When Sr3ZnGa2 (Cmmm) is calculated with r2SCAN, the real part of the dielectric constant at a wavelength of 633 nm is -9.0 and the ε_2 at 633 nm is 11.

When YPt3P (I4mm) is calculated with r2SCAN, the bare intraband plasma frequency ħω_p is 3.95 eV, the first (lowest) plasmon energy is 15.66 eV, the −ε′/ε″ (633 nm) is 0.31, the percentage of solar radiation absorbed by an opaque slab is 45 %, the VLT (10 nm film) is 32 % and the width of the hyperbolic region is 0.00 eV.

When Y2NS (R3m) is calculated with r2SCAN, the VLT (10 nm film) is 49 %, the width of the hyperbolic region is 0.22 eV and the interband ε_2 averaged over 800–2500 nm is 2.3.

When LiAg3Mn2O6 (C2/m) is calculated with r²SCAN+U, the volume per atom is 11.4 Å3/atom.

We ran r²SCAN+rVV10 on C2H4Cl2Pt (P-1) and found that its E_coh with spin-orbit coupling is 3.93 eV/atom.

When La4RuAl (C2/c) is calculated with r2SCAN, the density of electronic states at ε_F is 1.11 per eV per atom.

When GdSb2 (Cmce) is calculated with r²SCAN+rVV10, the second-order elastic constant C11 is 155 GPa, the second-order elastic constant C12 is 20.3 GPa, the second-order elastic constant C13 is 34.3 GPa, the second-order elastic constant C22 is 165 GPa, the second-order elastic constant C23 is 36.0 GPa and the second-order elastic constant C33 is 91.0 GPa.

When YbFeB4 (Pbam) is calculated with r2SCAN, the second-order elastic constant C44 is 183 GPa, the second-order elastic constant C55 is 187 GPa and the second-order elastic constant C66 is 231 GPa.

We ran r2SCAN on ScAlSi (Cmcm) and found that its density of electronic states at ε_F is 0.30 per eV per atom.

We ran r2SCAN on LaPtSiN (P4/nmm) and found that its La-5d N(E_F) per eV per La atom is 0.43, its La-4f N(E_F) per eV per La atom is 0.095, its Pt-5d N(E_F) per eV per Pt atom is 0.48, its Si-3p N(E_F) per eV per Si atom is 0.25 and its N-2p N(E_F) per eV per N atom is 0.089.

We ran r2SCAN on Ti6Ni5Zn (C2/m) and found that its mean Bader atomic volume of titanium is 10.5 Å3, its mean Bader atomic volume of nickel is 17.0 Å3 and its mean Bader atomic volume of zinc is 16.2 Å3.

When Y4AsP2Se (P2/m) is calculated with r2SCAN, the second-order elastic constant C11 is 165 GPa, the second-order elastic constant C12 is 42.0 GPa, the second-order elastic constant C13 is 55.6 GPa, the second-order elastic constant C22 is 165 GPa, the second-order elastic constant C23 is 55.8 GPa and the second-order elastic constant C33 is 150 GPa.

When La5CoAu2N (Cmc21) is calculated with r2SCAN, the V_zz at the Co nucleus is 4.96 ×10²¹ V/m², the asymmetry parameter of the electric field gradient at Co is 0.22, the magnitude of the Co quadrupole coupling constant is 50.3 MHz, the highest nuclear quadrupole resonance frequency of cobalt is 10.7 MHz, the V_zz at the N nucleus is 0.96 ×10²¹ V/m² and the asymmetry parameter of the electric field gradient at N is 0.57.

We ran r²SCAN+rVV10 on Y2TeS2 (P-3m1) and found that its modulus of rigidity is 26.4 GPa, its modulus of elasticity in tension is 70.1 GPa, its Poisson's coefficient ν is 0.33, its calculated density is 4.66 g/cm^3, its modulus of hydrostatic compression is 67.5 GPa and its universal anisotropic index is 1.3.

We ran r2SCAN on Ba4Mg3Ga2 (C2/m) and found that its mean Bader atomic volume of barium is 37.8 Å3, its mean Bader atomic volume of magnesium is 27.6 Å3 and its mean Bader atomic volume of gallium is 46.8 Å3.

We ran r²SCAN+rVV10 on FrYMnSe3 (Cmcm) and found that its closest Mn–Se contact distance is 2.48 Å, its closest Y–Se contact distance is 2.88 Å and its closest Fr–Se contact distance is 3.68 Å.

When Ti3CN2 (Immm) is calculated with r2SCAN, the V_zz at the C nucleus is 0.26 ×10²¹ V/m², the asymmetry parameter of the electric field gradient at C is 0.24, the V_zz at the N nucleus is -0.29 ×10²¹ V/m², the asymmetry parameter of the electric field gradient at N is 0.25, the magnitude of the N quadrupole coupling constant is 0.141 MHz and the highest nuclear quadrupole resonance frequency of nitrogen is 0.114 MHz.

When Li2AcUF8 (I-4) is calculated with r²SCAN+U shifted to the HSE06 gap, the refractive index at 589 nm (E ⊥ c) is 1.56 and the refractive index along the c axis at 589 nm is 1.59.

We ran r2SCAN on Sc5PSe4 (I4/m) and found that its closest Sc–P contact distance is 2.51 Å and its closest Sc–Se contact distance is 2.72 Å.

We ran r²SCAN+rVV10 shifted to the HSE06 gap on RbPuCl6 (P-31c) and found that its calculated offset of the absorption onset above the band gap is 0.38 eV, its direct optical absorption onset E_onset at 10 μm⁻¹ is 2.88 eV, its direct absorption coefficient at 589 nm is 0.00 per μm and its ideal solar cell efficiency η (thickness L = 0.5 μm, direct absorption) is 7.7 %.

We ran r²SCAN+rVV10 on K2CuVSe4 (Fddd) and found that its electron band mass is 2.50 m_e.

When beta-sodium titanium pyrophosphate is calculated with r²SCAN+U, the magnetic moment is 0.09 μB per atom.

We ran r2SCAN on HfZr5N5 (C2/m) and found that its density of electronic states at ε_F is 0.40 per eV per atom.

When UCl3·7H2O (P-1) is calculated with r²SCAN+rVV10, the energy separation between the spin-up and spin-down valence band maxima is 4.27 eV and the onset of opposite-spin states above the bottom of the conduction band is 0.06 eV.